[PBEsol+SOC] monoclinic H3CuZnO3Cl (P2_1/m): largest local spin magnetic moment μ_spin = 0.606 μ_B, maximum magnitude of the site-projected orbital moment = 0.053 μ_B
[AM05+U] pyrite-type PdN2 (Pa-3), V substituting for Pd, 1 in 16: largest local spin magnetic moment μ_spin = 2.566 μ_B
[hybrid DFT (HSE06)] orthorhombic Cu2FeSiSe4 (Fmm2) (remark: not the ground state): largest local spin magnetic moment μ_spin = 3.518 μ_B
[BEEF-vdW] SrAgCrTe3 (P21/m), (010) surface, 8.4 Å film: largest local spin magnetic moment μ_spin = 3.251 μ_B